Simulation summary

Compound & Space group & Method & Polycrystalline longitudinal sound velocity [km s⁻¹] & Shear sound speed (polycrystalline) [km s⁻¹] & Debye temperature from elastic constants [K] & experimental value \\
\hline
intermetallic RuRh₂In₂Ga & I4/mmm & DFT-HSE06 & 5.237 & 2.764 & 370.0 & - \\
body-centered cubic elemental barium & - & PET-OMAD-S (machine-learned potential) & 1.867 & 1.151 & 97.65 & longitudinal speed of sound 2080 m/s (295 K), transverse speed of sound 1160 m/s (295 K), Debye temperature 110 K (low temperature) \\
titanium aluminum oxide (Ti₆Al₂O) & Fm-3m & DFT-r2SCAN & 7.225 & 3.844 & 518.0 & - \\
intermetallic Rb₂Pt & Fm-3m & PET-MAD-S 1.6+D3(BJ) (machine-learned potential) & 2.269 & 1.131 & 111.8 & - \\
Ru4AlGe3 & Im-3m & DFT-r2SCAN & 5.942 & 2.976 & 418.0 & - \\
intermetallic TiAuAl & F-43m & PET-MAD-S 1.6 (machine-learned potential) & 4.763 & 2.223 & 280.8 & - \\
Ba₂CaZn₃O₃S₃ & R3 & DFT-PBEsol & 4.665 & 2.441 & 302.9 & - \\
intermetallic VMo & Pm-3m & DFT-r2SCAN & 6.178 & 2.757 & 381.3 & - \\